First-principles data

The (100) surface of Ni3Fe (I4/mmm) (3.5 Å film) was studied in DFT-PBEsol, where its surface energy equals 2.70 J/m².

Within DFT-PBEsol, the (110) facet of B1 CdS (5.7 Å thick film) is found to have a mean distance to the nearest neighbour of 2.655 Å, a distance between the film's outermost nuclei of 3.781 Å and a shortest distance between two atoms of 2.622 Å.

MnFe2Co4Ni5 (Pmmm, #47) was studied in DFT-r2SCAN (remark: doubtful: it includes the strain energy of another functional's geometry), where its energy of formation equals -0.07 eV per atom.

Within SevenNet-0 (machine-learned potential), the (100) surface of InSb (Imm2) (16.8 Å film) is found to have a surface energy of 0.19 J/m².

Al2PCl (Pmn21, #31) was studied in HSE06@PBE, where its theoretical smallest direct gap equals 2.507 eV.

Neutral arsenic on the antimony site (site 2 of 3) in In2Ga4Sb3As3 (P3m1, #156) (36-site supercell, all Δμ = 0 relative to the elemental phases) was studied in PBE+D3 (remark: doubtful: it includes the strain energy of another functional's geometry), where its defect formation energy equals -0.27 eV.

A neutral vacancy on the rhenium sublattice in WReO6 (P4/mmm, #123) (32 atoms/cell) was studied in DFT (LDA) (remark: doubtful), where its density of states within about 0.4 eV of the Fermi level equals 0.443 states/eV per atom.

A neutral vacancy on the selenium sublattice (site 2 of 2) in PtSSe (P3m1, #156) (24 atoms/cell) was studied in PBE+D3(BJ), where its mean outward shift of the defect site's first shell of neighbours equals 0.001 Å and its largest shift of a host atom equals 0.034 Å.

Within DFT-PBE, VSi3C4 (P3m1, #156) is found to have a volume of 10.8 Å³ per atom.

Within DFT-r2SCAN, the (100) facet of WAs2 (C2/m, #12) (8.0 Å thick film) is found to have a work function of 4.73 eV.

Neutral sulfur on the tin site in SnGeSSe3 (P3m1, #156) (24 atoms/cell) was studied in vdW-DF2, where its theoretical gap between filled and empty levels equals 0.050 eV.

Within DFT (LDA), the (001) facet of SeS (P4/mmm, #123) (16.5 Å thick film) is found to have a surface energy of 0.25 J/m².

The (10-10) facet of dhcp Pd (7.1 Å thick film) was studied in rSCAN, where its work function equals 5.27 eV. Experiment gives Pd (Fm-3m) a work function of 4.96 eV (298 K, photoelectric).

Within revPBE+D3(BJ), a neutral vacancy on the aluminum sublattice (next to 4 As) in Al3PAs2 (P3m1, #156) (24 atoms/cell) is found to have a theoretical widest gap near the Fermi level of 1.069 eV and a theoretical gap between filled and empty levels of 0.000 eV.

A freestanding sheet of Sb2Te3 (R-3m, #166) (1-layer-thick film) was studied in CHGNet 0.3.0+D3(BJ) (machine-learned potential), where its cleavage energy equals 0.38 J/m².

HfSnO4 (P-3m1) was studied in PBE+D3(BJ), where its lattice constant a equals 3.224 Å and its lattice constant c equals 9.195 Å.